First-principles data

S at the interface of a Σ7 (0001) twist bicrystal of hcp Ru (number of solute atoms per unit GB area = 0.75 nm⁻²) was studied in PBEsol (remark: the same calculation in r2SCAN missed its lab check), where its segregation energy from its most stable site in bulk Ru (negative if bound) (most stable site) equals -1.46 eV.